tetragonal tungstic oxide (space group P4/nmm, no. 129) by DFT (LDA) → structural energy difference relative to the P4̄21m form 4.10 meV per atom